Calculated properties

hexagonal LiBC (#194), (112̄0) slab, film 5.5 angstroms in thickness by DFT (r2SCAN) => ionization potential 4.25 eV
monoclinic RhPoAt (#12), two-dimensional (2D) nanosheet, N = 3 layers by TASK => ionization potential 4.32 eV
hexagonal ZnRbP (#194), (112̄0) slab, film 6.1 angstroms in thickness by optPBE-vdW => ionization potential 3.81 eV
orthorhombic ordered Ga₀.₅Al₀.₅N (#29), (100) slab, film 13.6 angstroms in thickness by DFT (LDA) => ionization potential 5.94 eV
monoclinic ordered Hf₀.₂₅Zr₀.₅Ti₀.₂₅S₂ (#3), two-dimensional (2D) nanosheet, 1-layer slab by TPSS => ionization potential 6.34 eV
GaSF, neutral S vacancy in a sheet, 48-atom supercell by HSE12s (remark: doubtful) => ionization potential 7.05 eV
tetragonal CaFAt (#129), two-dimensional (2D) nanosheet, 1-layer slab by vdW-DF2 => ionization potential 6.01 eV
SrAs (P-6m2), (11-20) surface, 14.4 Å film by HLE17 => ionization potential 3.11 eV